Computed values

[r²SCAN] LiHf3N4 in Pm-3m: cell volume per atom = 11.0 A^3/atom
[r²SCAN] Mg3BiN in P63/mmc: cell volume per atom = 18.9 A^3/atom